Calculated properties

Calculations on ordered AlP0.5As0.375Sb0.125 (P3m1, #156) with DFT (PBEsol) (remark: doubtful: the gap is so narrow that the bands may be inverted) yield an average electron effective mass of 0.38 m0. Calculations on NiAgBi4 (P4/mmm) with HSE06 hybrid DFT yield a computed E_gap of 0.00 eV. With r2SCAN+D3(BJ), we obtain for cadmium oxide (CdO) (Pm-3m, #221) (under 6 GPa) an electronic density of states near the Fermi level (within about 0.2 eV) of 0.219 states/eV per atom and a mean carrier speed at the Fermi energy of 1.553 10⁵ m/s. With DFT (PBEsol), we obtain for Bi4Sb3Se (Pm, #6) (remark: without LO-TO splitting) a maximum zone-center phonon frequency (no LO-TO splitting) of 130 1/cm. Calculations on the Co-Pd-Ni-Cu compound CoPd4Ni2Cu (P4mm, #99) (under biaxial strain of +1% in the (001) plane) with SevenNet-0 (machine-learned potential) yield a V/N of 13.5 Å^3/atom. Calculations on Cu2ZnTiS2Se2 (Fmm2) with BEEF-vdW yield a transverse acoustic velocity vT in polycrystalline form of 2.094 km/s and a Debye temperature from elastic constants of 253.0 K. With DFT (PBEsol), we obtain for CaNi3O4 (Pm-3n) a V/N of 9.7 Å^3/atom. With DFT (PBEsol), we obtain for the Mn-Fe compound MnFe3 (Pmma, #51) (uniaxially strained by +3% along [100]) a maximum distance from Mn to its first-shell neighbors of 2.824 angstrom and a mean transverse strain ε_trans of -0.800 %. Calculations on NiN4H6O4 (C2/m, #12) (under 6 GPa) with PBEsol+DMFT yield a largest long-lived d-shell local moment in the paramagnetic state of 0.012 Bohr magnetons and a max. instantaneous d moment of 0.907 Bohr magnetons. Calculations on the Ti-Mo compound Ti3Mo4 (I4/mmm, #139) (under biaxial strain of +1.6% in the (001) plane) with DFT (PBEsol) yield a V/N of 15.8 Å^3/atom. With SevenNet-0 (machine-learned potential), we obtain for Sc2AsSbO8 (Cmmm, #65) a V/N of 11.6 Å^3/atom. With PET-OMAD-S+D3(BJ) (machine-learned potential), we obtain for HfZrSnS3Se3 (Cm, #8) a formation energy of -1.13 eV/atom.